Q: What does PBEsol (partly with r2SCAN force constants) + T-matrix and Boltzmann transport give for H in an interstitial position in α-aluminium oxide (charge state -1, free-carrier scattering neglected, defect concentration 1 × 10²⁰ cm⁻³, directionally averaged) (remark: the same calculation in r2SCAN missed its lab check on dopants that give free carriers; the defect's scattering is probably a little low)?
A: The phonon thermal conductivity degradation (T = 300 K) is 13 % and the 300 K thermal resistivity rise due to defects is 4.0 m K/kW.

Task: estimate the PBEsol (partly with r2SCAN force constants) + T-matrix and Boltzmann transport result for Mo on Si's site in 3C-SiC in F-43m (neutral, 2 unpaired electrons, 1e20 defects/cm³) (remark: the same calculation in r2SCAN missed its lab check; leaves out scattering by the defect's spin or reorientation; may not be converged in the phonon mesh; from a small supercell, whose images affect the defect strongly).
Answer: phonon thermal conductivity degradation (T = 300 K) 59 % and 300 K thermal resistivity rise due to defects 2.9 m K/kW

Task: estimate the PBEsol (partly with r2SCAN force constants) + T-matrix and Boltzmann transport result for a Te substitutional in cubic diamond (carbon) (q = -1, spin 1/2, with off-center relaxation of Te, defects at 1×10²⁶ m⁻³, phonon-electron scattering omitted) (remark: the same calculation in r2SCAN missed its lab check on dopants that give free carriers; leaves out scattering by the defect's spin or reorientation; from a small supercell, whose images affect the defect strongly).
Answer: phonon thermal conductivity degradation (T = 300 K) 86 % and 300 K thermal resistivity rise due to defects 2.7 m K/kW

Q: What does HSE06 (partly with r2SCAN force constants) + T-matrix and Boltzmann transport give for B substituting for Zn in IGZO in #160 (ordered approximant, 1e20 defects/cc, each with charge +1, excl. free-carrier scattering, directional avg.) (remark: the same calculation in r2SCAN missed its lab check on dopants that give free carriers; the defect's scattering is probably a little low; the real, disordered material conducts heat much less well; probably a little high, from the phonon mesh)?
A: The phonon thermal conductivity degradation (T = 300 K) is 26 % and the 300 K thermal resistivity rise due to defects is 14 m K/kW.